Computed values

CaF2 (space group Pnma), (010) surface, 3.6 Å film by PBE+D3(BJ) => valence band maximum below the vacuum level 9.14 eV [experiment: CaF2 (Fm-3m): ionisation energy 11.96 eV (printed as work function, counted from valence band top)]
4H-stannic sulfide, 2D sheet, 3 layers by PBE+D3(BJ) (remark: doubtful) => valence band maximum below the vacuum level 6.65 eV [experiment: SnS2 (P-3m1): ionisation energy 6.44 eV (single crystal, 300 K, slight surface contamination, possible band bending, XPS)]
ordered Si2.5Ge1.5C (space group I-4m2), (100) surface, 3.6 Å film by DFT (LDA) => valence band maximum below the vacuum level 4.67 eV
ordered MoSe1.5Te0.5, 2D sheet by DFT (PBE) (remark: doubtful) => valence band maximum below the vacuum level 4.99 eV
Bi2S3 (bismuth trisulfide), 2D sheet by rSCAN => valence band maximum below the vacuum level 6.14 eV
HfO2 (hafnium dioxide) (space group P-3m1), 2D sheet, 1 layer by PBE+D3(BJ) => valence band maximum below the vacuum level 7.90 eV
ScBiSb2Te6 (space group Cm), sheet, 3 layers by DFT (LDA) (remark: doubtful) => valence band maximum below the vacuum level 5.73 eV
ordered In0.5Ga0.5P0.5Sb0.5 (space group P3m1), (11-20) surface, 8.4 Å film by hybrid DFT (HSE06) => valence band maximum below the vacuum level 5.34 eV
In3P2As (space group I-4m2), (100) surface, 4.3 Å film by HSE03 => valence band maximum below the vacuum level 5.53 eV
ordered BiBr0.5I2.5 (space group Cm), 2D sheet, 1 layer by PBE+D3(BJ) (remark: doubtful) => valence band maximum below the vacuum level 6.55 eV
BiSbTe3 (space group R3m), 2D sheet, 1 layer by PBEsol+D3(BJ) => valence band maximum below the vacuum level 4.97 eV
antifluorite potassium chloroplatinate, (111) surface, 17.3 Å film by HSE06@PBE => valence band maximum below the vacuum level 7.83 eV
AgBP2S6 (space group C2), 2D sheet, 1 layer by HSE06@PBE => valence band maximum below the vacuum level 6.42 eV
MoS2 (molybdenum(IV) sulfide), tungsten dopant on a molybdenum site in a sheet, 1 in 12 by DFT (PBEsol) => valence band maximum below the vacuum level 5.95 eV
GaAlO3 (space group R-3), (10-11) surface, 8.1 Å film by DFT (PBE) => valence band maximum below the vacuum level 7.22 eV
HfWO4 (space group Pmn21), (100) surface, 6.1 Å film by DFT (LDA) => valence band maximum below the vacuum level 3.88 eV
rock-salt PbSe (space group Fm-3m), (110) surface, 13.2 Å film by rSCAN => valence band maximum below the vacuum level 4.92 eV
ordered In0.5Ga0.5S (space group R3m), 2D sheet, 2 layers by PBE+D3(BJ) (remark: doubtful) => valence band maximum below the vacuum level 6.32 eV
wurtzite gallium(III) antimonide (space group P6_3mc), (10-10) surface, 11.4 Å film by DFT (r2SCAN) => valence band maximum below the vacuum level 4.66 eV [experiment: GaSb (F-43m): ionisation energy 4.76 eV]
CdAs (space group Pbca), (010) surface, 7.8 Å film by DFT (LDA) => valence band maximum below the vacuum level 4.70 eV
SnGeTe2 (space group Cm), (010) surface, 8.5 Å film by DFT (LDA) => valence band maximum below the vacuum level 4.68 eV
CuPt-ordered Al0.5Ga0.5As, (11-20) surface, 8.0 Å film by DFT (r2SCAN) => valence band maximum below the vacuum level 5.46 eV
monoclinic gallia, (100) surface, 18.2 Å film by DFT (PBE) => valence band maximum below the vacuum level 7.03 eV
SnGe3 (space group P3m1), (11-20) surface, 6.2 Å film, hydrogen-capped by DFT (PBEsol) => valence band maximum below the vacuum level 4.94 eV